Simulation summary

When Cu4In3ScO8 (space group P2/m, monoclinic) is calculated with PBEsol, the average distance from the Sc site to its 6 nearest neighbors is 2.130 angstrom.